Calculated properties

r2SCAN gives the Hf3As(100) surface [C2/c, monoclinic] a workfunction of 3.3 eV.
r2SCAN predicts that the L12 ScAl3(221) surface has a workfunction of 4.0 eV.
r2SCAN gives the DyHf4O2N4(130) surface [Cmcm, orthorhombic] a workfunction of 2.1 eV.
r2SCAN+rVV10 predicts that the BiSc3Te2(011) surface [Cmcm, orthorhombic] has a workfunction of 3.4 eV.
r2SCAN gives the DyNiGe2(131) surface [Cmcm, orthorhombic] (no spin) a workfunction of 4.1 eV.
r2SCAN gives the (11-23) surface of Pd6S [P-31c] a workfunction of 5.0 eV.
r2SCAN predicts that the Heusler Ni2VAl(331) surface (no spin) has a workfunction of 4.7 eV.
r2SCAN predicts that the HfTi5C3(001) surface [C2/m, monoclinic] has a workfunction of 4.4 eV.
r2SCAN predicts that the Pt8Cd(100) surface [I4/mmm, tetragonal] has a workfunction of 5.0 eV.
r2SCAN+rVV10 predicts that the NbW2O8(100) surface [P21/m, monoclinic] has a workfunction of 5.9 eV.
r2SCAN predicts that the ScIn2Sn(110) surface [P4/mmm, tetragonal] has a workfunction of 4.0 eV.
r2SCAN predicts that the Sc6TeSe5(131) surface [C2/m, monoclinic] has a workfunction of 2.9 eV.